First-principles data

HISS predicts that Cd substituting for Zn (site 7 of 7) in Zn7S4Te3 in R3m (1 in 21) has a theoretical largest energy gap near the Fermi level of 1.366 eV and a theoretical electronic gap between occupied and empty levels of 1.366 eV.
HSE06+D3(BJ) gives an isolated sheet of Hf4S7Se in Cm, #8 (2-layer-thick film) an electron affinity (EA) of 4.93 eV.
r²SCAN+D3(BJ) gives the (110) surface of SrCuGe in I41md (7.6 Å film) a DOS within ~0.2 eV of E_F of 0.627 states/eV per atom.
r2SCAN meta-GGA gives Ga substituting for Ge in ZnCr2GeO6 in R3 (1 in 4) a total magnetization of the cell of 23 Bohr magnetons and a maximum site-projected spin moment of 2.552 Bohr magnetons.
optB88-vdW predicts that the point defect Au_i[0] in AuSrBa2 in P4/mmm, #123 (simulation box of 32 atoms) has a DOS within ~0.4 eV of E_F of 0.993 states/eV per atom.
DFT (PBEsol) gives IrHf2Si2 in P4/mbm, #127 a heat of formation of -1.05 eV atom⁻¹.
HSE06 hybrid DFT predicts that a thin (001)-oriented layer of Ni4Rh3 (approx. thickness: 12 Å, orientation: {100} (parent cubic basis), substitution: Ir for outermost Rh) has a theoretical bandgap energy of 0.00 eV.
SevenNet-0 (machine-learned potential) predicts that the point defect Ni_Cu in AlCu2Ti in Fm-3m, #225 (sublattice concentration 1/16) has a ΔE_sub of -0.81 eV.